DFT (r2SCAN) run on aluminium nitride (AlN) (P6_3mc), H interstitial at the (0001) I2 stacking fault, q = +1 finished: Q_Bader(H), lowest-energy fault site = 0.39 e, nearest-neighbour distance of H at the lowest-energy site in the fault = 1.036 angstrom, Bader charge of H far from the fault = 0.22 e, distance between H and its closest neighboring atom, far from the fault = 1.008 angstrom
RPBE run on elemental iron (Fe) (Im-3m), interstitial H (H_i) diffusion, ferromagnetic state, highest-energy saddle for three-dimensional migration, H–Fe coordination number 5 finished: partial charge on hydrogen from Bader analysis = -0.37 e, Bader atomic volume of hydrogen = 3.2 Å³, μ(H) = 0.02 μB, Δμ_tot relative to the defect-free crystal = 0.3 μB
DFT (r2SCAN) run on an O vacancy holding one H in amorphous In-Zn oxide (In:Zn = 2:1), charge 0, with H bonded to Zn at 1.66 Å, Zn at 1.91 Å, In at 2.35 Å, and 2.60 Å from the nearest O (remark: a learned potential made the glass) finished: net atomic charge of H from Bader analysis = -0.46 e
DFT (r2SCAN) run on hydrogen interstitial defect in amorphous In-Ga-Zn oxide of metal composition In:Ga:Zn = 1:1:4, charge state q = 0, hydrogen forming 1.77 and 2.02 Å bonds to Zn and a bond of 2.41 Å to In, with its nearest O at 2.36 Å (remark: a learned potential made the glass) finished: net atomic charge of H from Bader analysis = -0.28 e
DFT (r2SCAN) run on H_O (one H on an O site) in amorphous In-Ga-Zn oxide with In:Ga:Zn = 2:3:1, H attached to Ga at a distance of 1.67 Å, q = 0, no O closer to H than the one at 2.43 Å (remark: a learned potential made the glass) finished: net atomic charge of H from Bader analysis = -0.50 e
DFT (r2SCAN) run on amorphous indium zinc oxide (In:Zn = 1:3 in atomic ratio) with interstitial hydrogen, charge 0, H coordinated by 2 Zn (1.89 Å, 2.18 Å), nearest-neighbour O of H at 2.19 Å (remark: a learned potential made the glass) finished: net atomic charge of H from Bader analysis = -0.10 e
DFT (r2SCAN) run on MoP (P-6m2), H migration by the interstitial mechanism, at the highest saddle for diffusion along [001], H next to 2 P and 2 Mo finished: partial charge on hydrogen from Bader analysis = -0.13 e, Bader atomic volume of hydrogen = 2.8 Å³
DFT (r2SCAN) run on IrSi (Pnma), H migration by the interstitial mechanism, at the highest saddle for diffusion in three dimensions, H next to 1 Ir and 2 Si finished: partial charge on hydrogen from Bader analysis = -0.08 e, Bader atomic volume of hydrogen = 2.9 Å³
DFT (r2SCAN) run on single H trapped at an O vacancy in amorphous Ga–Zn–O with an Ga:Zn cation ratio of 1:1, charge 0, H coordinated by 2 Zn (1.62 Å, 1.70 Å), nearest-neighbour O of H at 2.59 Å (remark: a learned potential made the glass) finished: net atomic charge of H from Bader analysis = -0.39 e
DFT (r2SCAN) run on H_O (one H on an O site) in amorphous In-Ga-Zn oxide with In:Ga:Zn = 3:1:2, net charge 0, bond lengths: H-Ga 1.67 Å, H-In 2.09/2.43 Å, closest H-O contact: 2.52 Å (remark: a learned potential made the glass) finished: net atomic charge of H from Bader analysis = -0.48 e
DFT (r2SCAN) run on H_O (one H on an O site) in amorphous In-Ga-Zn oxide with In:Ga:Zn = 1:1:2, charge state q = 0, hydrogen forming 1.69 and 1.74 Å bonds to Zn and a bond of 2.42 Å to In, with its nearest O at 2.71 Å (remark: a learned potential made the glass) finished: net atomic charge of H from Bader analysis = -0.43 e
DFT (r2SCAN) run on single H trapped at an O vacancy in amorphous Ga–Zn–O with an Ga:Zn cation ratio of 5:1, charge 0, H coordinated by 2 Ga (1.55 Å, 2.18 Å), nearest-neighbour O of H at 2.46 Å (remark: a learned potential made the glass) finished: net atomic charge of H from Bader analysis = -0.40 e
DFT (r2SCAN) run on indium monoantimonide (InSb) (F-43m), interstitial H atom at an intrinsic stacking fault (ISF) on (111), q = +1 finished: Q_Bader(H), lowest-energy fault site = -0.38 e, nearest-neighbour distance of H at the lowest-energy site in the fault = 1.75 angstrom, Bader charge of H far from the fault = -0.38 e, distance between H and its closest neighboring atom, far from the fault = 1.748 angstrom
DFT (r2SCAN) run on hydrogen interstitial in melt-quenched amorphous InGaZnO4 (270 K/ps), charge state 0, H bonded to Zn (1.83 Å) and Ga (2.04 Å), closest O 2.30 Å away from H (remark: a learned potential made the glass) finished: net atomic charge of H from Bader analysis = -0.13 e
DFT (r2SCAN) run on Ti2AlC (P6_3/mmc), H in an interstitial position (H_i), a further low-energy site, H surrounded by 3 Al and 2 Ti, offset 1.76 Å from the closest undisplaced Al position finished: partial charge on hydrogen from Bader analysis = -0.93 e, Bader atomic volume of hydrogen = 8.1 Å³
DFT (r2SCAN) run on elemental ruthenium (Ru) (P6_3/mmc), H in an interstitial position (H_i), most favorable position, H 6-fold coordinated by Ru finished: partial charge on hydrogen from Bader analysis = -0.20 e, Bader atomic volume of hydrogen = 2.4 Å³
DFT (r2SCAN) run on niobium trialuminide (NbAl3) (I4/mmm), H in an interstitial position (H_i), ground-state configuration, H adjacent to 1 Nb and 4 Al finished: partial charge on hydrogen from Bader analysis = -1.22 e, Bader atomic volume of hydrogen = 7.5 Å³
DFT (r2SCAN) run on iridium(IV) oxide (IrO2) (P4_2/mnm), H in an interstitial position (H_i), most favorable position, H 1-fold coordinated by O finished: partial charge on hydrogen from Bader analysis = 0.65 e, Bader atomic volume of hydrogen = 1.2 Å³
DFT (r2SCAN) run on H_O (one H on an O site) in amorphous In-Ga-Zn oxide with In:Ga:Zn = 1:3:6, charge 0, H coordinated by 2 Zn (1.63 Å, 1.69 Å), nearest-neighbour O of H at 2.59 Å (remark: a learned potential made the glass) finished: net atomic charge of H from Bader analysis = -0.42 e
DFT (r2SCAN) run on aluminium (Al) (Fm-3m), cleavage along a (111) plane decorated with H interstitials, H in the uncleaved crystal, H areal density 3.63 nm⁻², i.e. 1 per 4 primitive 2D cells, uncharged cell, interlayer spacing 2.30 Å at the cut finished: partial charge on hydrogen from Bader analysis = -1.22 e, shortest hydrogen-aluminum distance = 1.828 angstrom, elongation along the sheet normal = 0.05 angstrom
DFT (r2SCAN) run on additional H atom in a-Pd80Si20, highest transition state along the easiest infinite diffusion path in a single cell, Pd neighbor distances 1.70/1.70/1.70 Å (remark: a learned potential made the glass) finished: AIM charge of H = -0.07 e, approx. partial volume V_H = 4.7 Å³, largest displacement magnitude among host atoms (on Pd) = 0.12 angstrom
DFT (r2SCAN) run on an extra H atom in amorphous Mo2C, in one cell, at the highest saddle of the easiest endless path, with nearby atoms Mo 1.78, Mo 1.87, Mo 1.89 Å away (remark: a learned potential made the glass) finished: AIM charge of H = -0.43 e, approx. partial volume V_H = 2.6 Å³, largest displacement magnitude among host atoms (on C) = 0.14 angstrom
DFT (r2SCAN) run on V_OH defect (one H inside an O vacancy) in amorphous Ga2O3, charge q = 0, H threefold coordinated to Ga at 1.71, 1.91 and 2.02 Å, with its closest O 2.31 Å away (remark: a learned potential made the glass) finished: net atomic charge of H from Bader analysis = -0.49 e
DFT (r2SCAN) run on molybdenum (Mo) (Im-3m), interstitial H (H_i) diffusion, highest-energy TS for 3D migration, H neighbors: 5 Mo finished: partial charge on hydrogen from Bader analysis = -0.52 e, Bader atomic volume of hydrogen = 3.5 Å³
DFT (r2SCAN) run on additional H atom in a-Ta36Si14N50, in one cell, at the highest saddle of the easiest endless path, with nearby atoms N 1.24, N 1.44, Ta 2.02 Å away (remark: a learned potential made the glass) finished: AIM charge of H = 0.45 e, approx. partial volume V_H = 0.6 Å³, largest displacement magnitude among host atoms (on N) = 0.37 angstrom
RPBE run on cobalt metal (Co) (Fm-3m), H in an interstitial position (H_i), FM, lowest-energy site, H coordinated by 6 Co finished: partial charge on hydrogen from Bader analysis = -0.28 e, Bader atomic volume of hydrogen = 2.8 Å³, μ(H) = 0.02 μB, Δμ_tot relative to the defect-free crystal = -0.8 μB
DFT (r2SCAN) run on an extra H atom in amorphous Ta2N, in one cell, at the highest saddle of the easiest endless path, with nearby atoms Ta 1.80, Ta 1.89, Ta 1.94 Å away (remark: a learned potential made the glass) finished: AIM charge of H = -0.63 e, approx. partial volume V_H = 1.5 Å³, largest displacement magnitude among host atoms (on Ta) = 0.15 angstrom
DFT (r2SCAN) run on interstitial H in amorphous Ga-Zn oxide (Ga:Zn = 1:2), charge 0, with H bonded to Zn at 1.73 Å, Zn at 1.92 Å, and 2.49 Å from the nearest O (remark: a learned potential made the glass) finished: net atomic charge of H from Bader analysis = -0.22 e
DFT (r2SCAN) run on tungsten hemicarbide (W2C) (P-31m), H in an interstitial position (H_i), a further low-energy site, H surrounded by 6 W and 2 C, offset 2.10 Å from the closest undisplaced W position finished: partial charge on hydrogen from Bader analysis = -0.44 e, Bader atomic volume of hydrogen = 3.6 Å³
DFT (r2SCAN) run on H_O (one H on an O site) in amorphous In-Ga-Zn oxide with In:Ga:Zn = 2:1:3, charge 0, H coordinated by 2 In (1.93 Å, 2.00 Å), nearest-neighbour O of H at 2.54 Å (remark: a learned potential made the glass) finished: net atomic charge of H from Bader analysis = -0.48 e
DFT (r2SCAN) run on Ta2N (P-31m), H migration by the interstitial mechanism, at the highest saddle for diffusion in three dimensions, H next to 4 Ta and 3 N finished: partial charge on hydrogen from Bader analysis = -0.61 e, Bader atomic volume of hydrogen = 3.9 Å³
DFT (r2SCAN) run on ScAl (Pm-3m), H at a vacancy trap on the Sc sublattice, H coordination: 2 Al + 3 Sc finished: partial charge on hydrogen from Bader analysis = -0.99 e, Bader atomic volume of hydrogen = 8.8 Å³